| Compound | Space group | Functional | Result |
|---|---|---|---|
| Zr6Rh5Pd | Immm, #71 | r2SCAN | ⟨V_Bader⟩(Zr) 13.7 Å^3; ⟨V_Bader⟩(Rh) 22.0 Å^3; ⟨V_Bader⟩(Pd) 21.6 Å^3 |
| TlSrNbS4 | P21/m | r2SCAN+rVV10 | ⟨V_Bader⟩(Tl) 31.1 Å^3; ⟨V_Bader⟩(Sr) 19.2 Å^3; ⟨V_Bader⟩(Nb) 13.9 Å^3; ⟨V_Bader⟩(S) 32.9 Å^3 |
| Fe3Si (triiron silicide) | I4/mmm, #139 | r2SCAN | ⟨V_Bader⟩(Fe) 10.9 Å^3; ⟨V_Bader⟩(Si) 13.5 Å^3 |
| RaAgAmTe3 | Cmcm, #63 | r2SCAN+rVV10 | ⟨V_Bader⟩(Ag) 22.5 Å^3; ⟨V_Bader⟩(Ra) 32.5 Å^3; ⟨V_Bader⟩(Am) 22.8 Å^3; ⟨V_Bader⟩(Te) 41.9 Å^3 |
| La3AuN | P4/mbm | r2SCAN+rVV10 | ⟨V_Bader⟩(La) 24.0 Å^3; ⟨V_Bader⟩(Au) 38.9 Å^3; ⟨V_Bader⟩(N) 14.8 Å^3 |
| C11H10Cl2CuIN2S2 | P-1 | r2SCAN+rVV10 | ⟨V_Bader⟩(Cl) 29.9 Å^3 |
| SrLaCuTeS2 | Cmcm | r2SCAN+rVV10 | ⟨V_Bader⟩(Sr) 20.2 Å^3; ⟨V_Bader⟩(La) 21.6 Å^3; ⟨V_Bader⟩(Cu) 14.8 Å^3; ⟨V_Bader⟩(Te) 42.1 Å^3; ⟨V_Bader⟩(S) 33.4 Å^3 |
| Ca3AgAu4 | P4/mmm | r2SCAN | ⟨V_Bader⟩(Ca) 13.2 Å^3; ⟨V_Bader⟩(Ag) 20.0 Å^3; ⟨V_Bader⟩(Au) 28.9 Å^3 |
| CrFe3Al2 | Cmmm, #65 | r2SCAN | ⟨V_Bader⟩(Cr) 10.9 Å^3; ⟨V_Bader⟩(Fe) 15.8 Å^3; ⟨V_Bader⟩(Al) 7.2 Å^3 |
| Y2RuSnC | P4/mmm, #123 | r2SCAN | ⟨V_Bader⟩(Y) 15.2 Å^3; ⟨V_Bader⟩(Ru) 22.4 Å^3; ⟨V_Bader⟩(Sn) 32.9 Å^3; ⟨V_Bader⟩(C) 13.1 Å^3 |
| Cr12P7 | P-6, #174 | r2SCAN | ⟨V_Bader⟩(Cr) 10.3 Å^3; ⟨V_Bader⟩(P) 16.8 Å^3 |
| CsUV3O11 | P21/c, #14 | r2SCAN+rVV10 | ⟨V_Bader⟩(Cs) 36.0 Å^3; ⟨V_Bader⟩(U) 14.1 Å^3; ⟨V_Bader⟩(V) 6.7 Å^3; ⟨V_Bader⟩(O) 14.6 Å^3 |
| V3NiP2 | Pm, #6 | r2SCAN | ⟨V_Bader⟩(V) 9.9 Å^3; ⟨V_Bader⟩(Ni) 10.9 Å^3; ⟨V_Bader⟩(P) 15.9 Å^3 |
| MgPdZn11 | C2/m, #12 | r2SCAN | ⟨V_Bader⟩(Mg) 7.1 Å^3; ⟨V_Bader⟩(Pd) 19.3 Å^3; ⟨V_Bader⟩(Zn) 15.4 Å^3 |
| La2Mg4RuCu | Amm2, #38 | r2SCAN | ⟨V_Bader⟩(La) 27.2 Å^3; ⟨V_Bader⟩(Mg) 12.8 Å^3; ⟨V_Bader⟩(Ru) 44.8 Å^3; ⟨V_Bader⟩(Cu) 36.6 Å^3 |
| Co3(AsO4)2·8H2O | C2/m, #12 | r2SCAN+U+rVV10 | ⟨V_Bader⟩(Co) 9.2 Å^3; ⟨V_Bader⟩(H) 1.7 Å^3; ⟨V_Bader⟩(As) 7.5 Å^3; ⟨V_Bader⟩(O) 14.7 Å^3 |
| Mn5Ru | Cmmm, #65 | r2SCAN | ⟨V_Bader⟩(Mn) 13.1 Å^3; ⟨V_Bader⟩(Ru) 19.5 Å^3 |
| Mn3Zn2N | P4132, #213 | r2SCAN | ⟨V_Bader⟩(Mn) 11.1 Å^3; ⟨V_Bader⟩(Zn) 14.0 Å^3; ⟨V_Bader⟩(N) 10.2 Å^3 |
| Rb4AgAuSb2 | C2/m, #12 | r2SCAN+rVV10 | ⟨V_Bader⟩(Rb) 31.0 Å^3; ⟨V_Bader⟩(Ag) 33.3 Å^3; ⟨V_Bader⟩(Au) 37.7 Å^3; ⟨V_Bader⟩(Sb) 48.5 Å^3 |
| Mo5N6 | P63/mcm, #193 | r2SCAN | ⟨V_Bader⟩(Mo) 10.8 Å^3; ⟨V_Bader⟩(N) 10.1 Å^3 |
| Ca2Rh2Sb | C2/c, #15 | r2SCAN | ⟨V_Bader⟩(Ca) 14.1 Å^3; ⟨V_Bader⟩(Rh) 26.3 Å^3; ⟨V_Bader⟩(Sb) 28.6 Å^3 |
| Y2GaSi2 | P4/mbm, #127 | r2SCAN | ⟨V_Bader⟩(Y) 16.0 Å^3; ⟨V_Bader⟩(Ga) 23.1 Å^3; ⟨V_Bader⟩(Si) 23.8 Å^3 |
| SrCaV(PO4)2 | P-1 | r2SCAN+U | ⟨V_Bader⟩(Sr) 17.3 Å^3; ⟨V_Bader⟩(Ca) 11.7 Å^3; ⟨V_Bader⟩(V) 10.7 Å^3; ⟨V_Bader⟩(P) 2.8 Å^3; ⟨V_Bader⟩(O) 15.0 Å^3 |
| EuMgRh | P-62m | r2SCAN | ⟨V_Bader⟩(Eu) 20.5 Å^3; ⟨V_Bader⟩(Mg) 7.9 Å^3; ⟨V_Bader⟩(Rh) 36.7 Å^3 |
| NaCuS2 | Pnnm, #58 | r2SCAN | ⟨V_Bader⟩(Na) 9.3 Å^3; ⟨V_Bader⟩(Cu) 12.4 Å^3; ⟨V_Bader⟩(S) 28.5 Å^3 |
| Ba2Pd2Zn15 | R-3m, #166 | r2SCAN | ⟨V_Bader⟩(Ba) 24.9 Å^3; ⟨V_Bader⟩(Pd) 18.9 Å^3; ⟨V_Bader⟩(Zn) 16.2 Å^3 |
| SrRh2Al8 | Pbam, #55 | r2SCAN | ⟨V_Bader⟩(Sr) 18.2 Å^3; ⟨V_Bader⟩(Rh) 36.5 Å^3; ⟨V_Bader⟩(Al) 12.8 Å^3 |
| La2Zn3Sn3 | Pmmm, #47 | r2SCAN | ⟨V_Bader⟩(La) 22.8 Å^3; ⟨V_Bader⟩(Zn) 20.8 Å^3; ⟨V_Bader⟩(Sn) 29.6 Å^3 |
| CuMgSi2O6 | C2/c, #15 | r2SCAN+U | ⟨V_Bader⟩(Cu) 8.8 Å^3; ⟨V_Bader⟩(Mg) 4.9 Å^3; ⟨V_Bader⟩(Si) 2.8 Å^3; ⟨V_Bader⟩(O) 13.9 Å^3 |
| Ba3Ir(CN)3 | P63/m, #176 | r2SCAN | ⟨V_Bader⟩(Ba) 27.9 Å^3; ⟨V_Bader⟩(Ir) 31.6 Å^3; ⟨V_Bader⟩(C) 10.4 Å^3; ⟨V_Bader⟩(N) 20.6 Å^3 |
| K2LiMn(CO3)(PO4) | P21/m | r2SCAN+U | ⟨V_Bader⟩(K) 18.1 Å^3; ⟨V_Bader⟩(Li) 4.2 Å^3; ⟨V_Bader⟩(Mn) 11.3 Å^3; ⟨V_Bader⟩(C) 3.7 Å^3; ⟨V_Bader⟩(P) 2.9 Å^3; ⟨V_Bader⟩(O) 17.2 Å^3 |
| C12H20O4 | P21, #4 | r2SCAN+rVV10 | ⟨V_Bader⟩(C) 7.1 Å^3; ⟨V_Bader⟩(H) 6.1 Å^3; ⟨V_Bader⟩(O) 14.1 Å^3 |